Simulation summary

We ran PBE0-D3(BJ)//ωB97X-D3(BJ) on electron-impact dissociative attachment of RuCl₄ gas forming RuCl₃ and Cl⁻ (remark: not checked against measurements; a ground state's spin is unsure) and found that its thermodynamic threshold (T = 0 K) is -1.08 eV.